Calculated properties

H2S adsorbed on an amorphous SiO2 surface with 2.1 –OTMS and 2.1 OH per nm², molecular adsorbate, areal density 0.69 nm⁻² | RPA+rSE@PBEsol//r²SCAN+rVV10 (remark: not checked against measurements; one small patch, and a learned potential made the glass; the surface is metastable, as it has a lower form) | adsorption energy (negative if bound) -0.32 eV
amorphous InGaZnO4 with 6.9 OH per nm², reaction O-GaMe2* + H2O → O-GaMe(OH)* + CH4 (co-reactant's ligand exchange; following O-H* + GaMe3 → O-GaMe2* + CH4; the grafted Ga is bonded to two O of the surface), 1.16 nm² cell | r²SCAN+rVV10 (remark: one patch of a glass that a learned potential made; other bonds change too) | H-C distance at the transition state (a bond that the reaction forms) 1.31 Å | Ga-O distance at the transition state (a bond that the reaction forms) 3.19 Å | O-H distance at the transition state (a bond that the reaction breaks) 1.35 Å | Ga-C distance at the transition state (a bond that the reaction breaks) 2.22 Å | lower bound on the transition state's imaginary frequency 950 cm-1